Calculated properties

compound  symmetry  case  functional  remark  result
Co2CeSi2  I4/mmm  (103)-oriented surface, outermost layer Co, subsurface Si  r2SCAN meta-GGA  -  work function φ 3.8 eV
Ag2SrGeF8  P2/m  (001)-oriented surface, outermost layer 3 F, subsurface SrGe, from the bulk band edges  HSE06 hybrid DFT  -  VBM depth below vacuum 7.5 eV
GdV0.25Ti0.75O3  Pnma  random alloy  HSE06 hybrid DFT  -  computed electronic band gap 1.2 eV
HfNa2Si2O7  P-1  Si_{Hf}  r²SCAN with HSE06 band edges  further charges may be stable  number of unpaired spins in charge state +1 1; number of unpaired spins in charge state 0 0.00
Nb5Ge3  I4/mcm  dilute Sb solute  r2SCAN meta-GGA  it replaces Ge; with a chemical potential of -1.01 eV for the replaced atom  dissolution energy from the elemental solute -0.30 eV
CrBa2O4  P21/c  (001)-oriented surface, outermost layer Ba, subsurface O, pattern: 1 of 2 that end so  r²SCAN+U  -  local magnetic moment of the topmost Cr atoms 1.47 μ_B
C11b molybdenum disilicide  -  single tellurium impurity atom  r2SCAN meta-GGA  it replaces Si; with a chemical potential of -0.55 eV for the replaced atom  dissolution energy from the elemental solute 2.74 eV
ZnBa2Ge2O7  P-421m  Ni_{Zn}  r²SCAN with HSE06 band edges  -  emission linewidth at 300 K for electron capture by the +1 charge state 0.69 eV
Ga5CoEr  P4/mmm  (101)-oriented surface, outermost layer half a layer of Er, subsurface Ga  r2SCAN meta-GGA  -  E_surf 1.4 J m-2
Zn3TeS2  Cc  (33-1) surface, ending in Zn over Zn2TeS2, from the bulk band edges  HSE06 hybrid DFT  -  VBM depth below vacuum 6.1 eV
BN  F-43m  C on B's site next to a vacancy of B  HSE06 hybrid DFT  v_B(-3) may not be converged  association energy for (C_{B}–V_{B})[2−] formed from C_{B}[+] + V_{B}[3−] (energy cost of separating the pair) 2.38 eV
AgIr2Mg3Y3  P-62m  (10-10)-oriented surface, outermost layer Mg, subsurface Ir and, on the other side, outermost layer YMgAg, subsurface Mg  r2SCAN meta-GGA  -  surface energy averaged over both terminations 1.12 J m-2; average tensile surface stress (τ_11 + τ_22)/2 0.7 N/m